DFT results

r2SCAN meta-GGA gives UTa4N4 (I4/m, No. 87) a magnetic moment per atom of 0.00 μB/atom.
r2SCAN+D4 gives IrSeBr (C2/m, No. 12) a magnetic moment per atom of 0.00 μB/atom.
r2SCAN meta-GGA gives Ta2RuOsP2 (Pmc2_1, No. 26) a magnetic moment per atom of 0.00 μB/atom.
r2SCAN meta-GGA predicts that BaZr(BO3)2 (R-3m) has a magnetic moment per atom of 0.00 μB/atom.
r2SCAN meta-GGA predicts that Ru2ZnB2 (I41/amd) has a magnetic moment per atom of 0.00 μB/atom.
r2SCAN meta-GGA predicts that BeCl2 (Ia-3d, No. 230) has a magnetic moment per atom of 0.00 μB/atom.
r2SCAN meta-GGA predicts that RbRu2O5F (I-4m2) has a magnetic moment per atom of 0.00 μB/atom.
r2SCAN+rVV10 predicts that Na2ZnSn2S6 (Fdd2, No. 43) has a magnetic moment per atom of 0.00 μB/atom.